DFT results

Ti3Ru2Al [P4/mmm], on the lattice of Ti3Cu2Al by PBEsol -> density of states within about 0.2 eV of the Fermi level 0.859 states/eV per atom, shear modulus (Hill average) 58.44 GPa, Young's modulus (Hill average) 158.7 GPa, elastic constant C11 369.6 GPa, elastic constant C12 30.89 GPa, elastic constant C13 167.2 GPa
CoNi2Si3Ta3 [#156] by BLYP (remark: doubtful: the average over energy may be far from the value at the Fermi level itself, and can even change the other way) -> density of states within about 0.2 eV of the Fermi level 0.484 states/eV per atom